Simulation summary

Q: What does DFT-PBEsol give for Al2W3Ti3C4 in P3m1 (+0.8% uniaxial strain along [0001])?
A: The calculated band-gap energy is 0.00 eV.

Task: estimate the HSE06+D3(BJ) result for Al2Cd2O4Se in P-3m1.
Answer: calculated band-gap energy 0.00 eV

Q: What does DFT-r2SCAN give for Ga2NiMnSr in C2?
A: The DOS within ~0.4 eV of EF is 0.567 states/eV per atom, the spin polarization near the Fermi level is -9.74 % and the maximum local spin moment is 3.622 μ_B.

Q: What does DFT-PBEsol give for ordered Ba0.5Sr1.5YO3 in C2?
A: The atomic volume is 16.0 Å³/atom.

Task: estimate the PET-OMat-S (machine-learned potential) result for B2 cobalt monoaluminide.
Answer: G_VRH 101.8 GPa, polycrystalline Young's modulus (Hill) 256.0 GPa, elastic modulus C11 260.2 GPa, elastic modulus C12 133.9 GPa, elastic modulus C44 140.2 GPa and Poisson's ratio (Voigt–Reuss–Hill average) 0.258
In the lab, CoAl (Pm-3m) shows a Young's modulus of 294 GPa (B2).

Q: What does DFT-HSE06 give for NiCoSi2 in P2_1/m?
A: The calculated band-gap energy is 0.00 eV.

Q: What does SCAN give for HgKF3 in Pm-3m (remark: doubtful: it includes the strain energy of another functional's geometry)?
A: The enthalpy of formation is -2.09 eV/atom.

Task: estimate the DFT-r2SCAN result for SnPbBaO4 in Cmc2_1 (remark: doubtful).
Answer: electron effective mass 0.50 m_e

Task: estimate the DFT-r2SCAN result for SnSb3 in Pmm2.
Answer: DOS within ~0.2 eV of EF 0.326 states/eV per atom and relative energy E_rel (reference: R-3m structure) 17.06 meV per atom

Q: What does DFT-HSE06 give for Ni3IrY2 in R-3m?
A: The calculated band-gap energy is 0.00 eV.

Q: What does rev-vdW-DF2 give for PtWS2Se2 in Pm?
A: The atomic volume is 19.7 Å³/atom.

Task: estimate the HISS result for C4H5BrClN3 in P-1 (at 0.5 GPa) (remark: doubtful).
Answer: hole effective mass (harmonic mean over directions) 1.408 m_e

Task: estimate the DFT-HSE06 result for Rh2FeHf3 in P4/mmm (remark: doubtful).
Answer: total magnetic moment per atom 0.19 μB/atom

Q: What does GW (G0W0 from r2SCAN) give for PtBaS3 in P6_3/mmc?
A: The calculated min. direct gap is 2.007 eV.

Q: What does DFT-r2SCAN give for Bi3InAg2 in Amm2?
A: The longest Bi bond length in the first coordination shell is 3.585 Å.

Task: estimate the r2SCAN+D3(BJ) result for H3Te2 in P1.
Answer: electron effective mass 0.45 m_e

Q: What does DFT-r2SCAN give for AlLiNb4C2 in P-6m2 (on the lattice of Nb4ZnAlC2)?
A: The average nearest-neighbor distance is 2.342 Å and the average distance from the Li site to its 12 nearest neighbors is 3.036 Å.

Q: What does DFT-r2SCAN give for MgCdGe in F-43m (+1.5% uniaxial strain along [111])?
A: The lattice parameter along the a axis is 6.432 Å, the density is 5.227 g/cc, the average nearest-neighbor distance is 2.777 Å, the minimum distance from Cd to its nearest neighbors is 2.777 Å, the longest Cd bond length in the first coordination shell is 2.809 Å and the average lateral strain is -0.335 %.

Q: What does DFT-PBEsol give for WC-type ZrSe?
A: The atomic volume is 19.5 Å³/atom.

Q: What does TM give for Al4Ag2Ti in R-3m (remark: doubtful: it includes the strain energy of another functional's geometry)?
A: The enthalpy of formation is -0.08 eV/atom.

Task: estimate the DFT (LDA) result for K4HgP2 in R-3m (+0.5% biaxial strain in the (11-20) plane).
Answer: electron effective mass 0.29 m_e

Q: What does DFT-PBEsol give for MnGe4S5 in I4 (on the lattice of MnGe4Se5)?
A: The total magnetic moment per atom is 0.50 μB/atom.

Task: estimate the DFT-PBEsol result for FeCr3Ta2 in R-3m.
Answer: atomic volume 13.2 Å³/atom

Task: estimate the HSEsol result for Ga8Ni3CoSr4 in Cm.
Answer: calculated band-gap energy 0.00 eV

Task: estimate the DFT-r2SCAN result for Mn2LuBaO6 in P4/mmm.
Answer: DOS within ~0.2 eV of EF 0.105 states/eV per atom, spin polarization near the Fermi level 100 % and maximum local spin moment 3.296 μ_B

Q: What does r2SCAN+D3(BJ) give for Al2B3N4As in Imm2?
A: The atomic volume is 10.1 Å³/atom.

Q: What does PET-OMat-S (machine-learned potential) give for La2CoAg in P21/m (remark: doubtful: it relaxed to a cell whose proportions differ from the given one's by over 8%)?
A: The atomic volume is 25.8 Å³/atom.

Task: estimate the r2SCAN+rVV10 result for Nb3Si5C6Ge2 in P3m1.
Answer: atomic volume 13.3 Å³/atom

Q: What does DFT-HSE06 give for Sn2Ni3Pd4 in C2/m?
A: The enthalpy of formation is -0.36 eV/atom.

Task: estimate the DFT (LDA) result for ZrSrN2 in I-42d (remark: doubtful: it includes the strain energy of another functional's geometry).
Answer: enthalpy of formation -1.55 eV/atom

Q: What does TASK give for HgPbCs2Cl6 in Fm-3m (-2.4% uniaxial strain along [111])?
A: The hole effective mass (harmonic mean over directions) is 0.498 m_e.

Task: estimate the DFT-HSE06 result for α-plumbous oxide (+2% uniaxial strain along [100], other dimensions held) (remark: doubtful).
Answer: hole effective mass (harmonic mean over directions) 2.007 m_e